DFT results

MgO in Fm-3m, Li on Mg's site next to Li on Mg's site, charge -1, spin 1/2, about C2v symmetry, nucleus: Mg with 6 O at 2.07 to 2.13 Å, 2.13 Å from the atom with the most spin, mean of 2 alike by HSE (remark: HSE06, which gave the structure, may spread the hole too far; the isotropic part lacks core polarization) → principal ²⁵Mg hyperfine value (smallest in size) 1.65 MHz, principal ²⁵Mg hyperfine value (middle in size) 2.34 MHz, principal ²⁵Mg hyperfine value (largest in size) 2.35 MHz
4H-silicon carbide in #186, S_C-Mg_Si associate, 4H polytype, charge +1, spin 1/2, on the quasi-cubic site of C and the quasi-cubic site of Si, about C1 symmetry, nucleus: Mg with 4 C at 2.02 to 2.57 Å and 1 S at 2.36 Å, part of the defect, 2.1 Å from the atom with the most spin by HSE (remark: rough, as it's sensitive to the k-mesh; the isotropic part lacks core polarization) → principal ²⁵Mg hyperfine value (smallest in size) -0.67 MHz, principal ²⁵Mg hyperfine value (middle in size) 10.9 MHz, principal ²⁵Mg hyperfine value (largest in size) 11.0 MHz